Calculated properties

HSE06 hybrid DFT predicts that Hg3Sb2F12 in C2 has a calculated lowest direct bandgap of 3.04 eV.
r2SCAN, for the best-conducting or the mean polarisation predicts that KBaRu4As4 in Cmmm, #65 has a lowest plasmon energy for the most conductive or the average polarisation of 12.96 eV.
r2SCAN, from the Fermi surface gives parkerite (Ni3Bi2S2) an average Drude plasma frequency of 3.74 eV.
r2SCAN meta-GGA gives Ba2Cd in I4/mmm, #139 a calculated energy band gap of 0.00 eV.
phonons at Γ and the response to a field (r2SCAN+rVV10) gives MoSeS in R3m, #160 (temperature: 300, bands: hse06, carriers: holes, doping: 19) a total (electronic + ionic) dielectric constant passed to AMSET of 12.8 and an effective polar optical phonon energy of 35 meV.
r2SCAN meta-GGA predicts that IrSbP in P21/c has a net magnetization of 0.00 μB per atom.
r2SCAN meta-GGA predicts that ScTe in P63/mmc, #194 has a phonon-limited resistivity at room temperature along the most conductive direction (r2SCAN) of 68.46 μΩ cm.
GGA-PBEsol predicts that Zr2TlC in P63/mmc, #194 has a phonon-limited resistivity along the most conductive direction at room temperature of 10.11 μΩ cm, a maximum-to-minimum directional resistivity ratio of 5.97 and a 300 K nanowire resistivity for a square cross section 8 nm on a side of 21.4 μΩ cm.
G₀W₀@r2SCAN, before the exciton predicts that defect chalcopyrite CdGa2Se4 in I-4, #82 has a calculated G0W0 band gap without excitonic effects of 2.80 eV.
GGA-PBEsol gives MgZrPt in F-43m, #216 (wavelength: 633, thickness: 10) a lowest of the three principal plasma energies of 3.53 eV, a power reflection coefficient at 633 nm of 49 %, a quasi-static Q_LSPR (−ε1/ε2) at 633 nm of 0.00, a CIELAB lightness of 81, a colour coordinate a* of -16 and a colour coordinate b* of 14.
GGA-PBEsol predicts that Th2(CN2)N2 in Cmce, #64 has an ε∞ of 6.75, a lowest optical phonon frequency at Γ of 92 1/cm, a highest Γ-point phonon frequency including LO–TO splitting of 2020 1/cm and a mean wavenumber of the polar vibrational modes of 178 1/cm.
HSE06 hybrid DFT gives ErBiO3 in R3c, #161 (remark: 4f levels left out) a calculated energy band gap of 4.28 eV.